Computed values

DFT-r2SCAN gives hexagonal chromium molybdenum phosphide (CrMoP2) (P-6m2) (m/n superlattice, m = 2, n = 2) a DOS within ~0.4 eV of EF of 0.503 states/eV per atom. WC predicts that tetragonal iron platinum palladium silicide (Fe2PtPdSi2) (P4mm) has a DOS within ~0.4 eV of EF of 0.670 states/eV per atom, a spin polarization near the Fermi level of -64.34 %, a maximum local spin moment of 1.746 μ_B, a MAE per atom (> 0 for easy axis) of 0.248 meV/atom, a magnetocrystalline anisotropy energy per unit volume (positive values favor an easy axis) of 3.077 MJ/m³ and a mL (most magnetic element) of 0.056 μ_B. DFT-PBEsol predicts that rhombohedral gallium aluminum indium oxide (Ga2AlInO4) (R-3m) (m/n superlattice, m = 1, n = 1) has a DOS within ~0.4 eV of EF of 0.075 states/eV per atom. DFT-r2SCAN gives orthorhombic Sc-Au compound ScAu (Pmma) a DOS within ~0.4 eV of EF of 0.696 states/eV per atom.